Simulation summary

RPBE ΔSCF on r2SCAN+rVV10 geometries run on pristine (010) facet of Pnma NiSi (smallest lattice constant b), surface Ni atom (bonded to H and 5 Si, and to Si of the adsorbate; 0.2 Å above the adsorbate-free surface's top heavy atom) beside intact adsorbed SiH3(NEt2), adsorption density 0.89 nm⁻² (remark: its lab check passed, but had no case like this; the thin slab distorts; the surface is metastable, as it has a lower form; its calibration, in a metal, may not carry over) finished: core-level Ni 2p3/2 binding energy (from the Fermi level, calibrated to one measured line) = 853.26 eV